Computed values

Within DFT-PBEsol, B$_{As}$ in zincblende aluminum arsenide (uncharged, 2 unpaired e⁻) (remark: its small supercell probably lowers the symmetry; rough, as its electronic state depends on the k-points; sensitive to a small gap between the defect's levels) is found to have a stretching force constant between B and Al (the 3 nearest Al) of 6.2 eV/Å² and a stretching force constant between B and Al (the 4th nearest Al) of 6.4 eV/Å².